First-principles data

Formula	Symmetry	System	Method	Remark	Result
MnFeSi2	Fm-3m	-	WC	-	density of states within about 0.4 eV of the Fermi energy 0.747 states/eV per atom
Y2Ni12P7	P-6	Cl substitutional on P (3-fold site), on 1 of 14 sublattice sites	PBEsol	-	density of states within about 0.4 eV of the Fermi energy 0.577 states/eV per atom
Pd5CuSn2	Pbam	neutral Cu vacancy, 32-atom cell	LDA	-	density of states within about 0.4 eV of the Fermi energy 0.345 states/eV per atom
MoCo4	C2/m	-	SOGGA	-	density of states within about 0.4 eV of the Fermi energy 1.315 states/eV per atom; spin polarization near the Fermi level -33.06 %; highest spin moment of any atom 1.128 μB
zeta′-Au5Sn	-	Pb substitutional on Au (next to 9 Au and 3 Sn), on 1 of 20 sublattice sites	HISS	doubtful	density of states within about 0.4 eV of the Fermi energy 0.217 states/eV per atom
YbPdPb	P-62m	Au substitutional on Pd (next to 3 Pb and 6 Yb), 11.1% Au substitution	PBEsol	doubtful: the average over energy may be far from the value at the Fermi level itself, and can even change the other way	density of states within about 0.4 eV of the Fermi energy 4.302 states/eV per atom
WMo2Cr	P4/mmm	Fe substitutional on Cr, on 1 of 8 sublattice sites	r²SCAN+rVV10	doubtful: the cells may be in different spin or electronic states, so their differences needn't come from the stated change	density of states within about 0.4 eV of the Fermi energy 0.568 states/eV per atom; spin polarization near the Fermi level 7.87 %; total spin moment per cell 3.981 μB
NbRh3	Pm-3m	-	vdW-DF-cx	-	density of states within about 0.4 eV of the Fermi energy 0.616 states/eV per atom
Ca2Pt2In3Ga	Cm	Ta substitutional on Ca (next to 3 Ga, 7 In and 3 Pt), on 1 of 8 sublattice sites	HSE03	-	density of states within about 0.4 eV of the Fermi energy 0.362 states/eV per atom
Ta2TiSi3C6	P3m1	-	r²SCAN+D3(BJ)-ATM	-	density of states within about 0.4 eV of the Fermi energy 0.289 states/eV per atom
TaSnSe2	P-6m2	Bi substituting for Sn, 1 in 9	HSE06	-	density of states within about 0.4 eV of the Fermi energy 0.302 states/eV per atom
YScCu	P31m	neutral Y vacancy, calculated in a cell of 27 atoms	BEEF-vdW	-	density of states within about 0.4 eV of the Fermi energy 1.029 states/eV per atom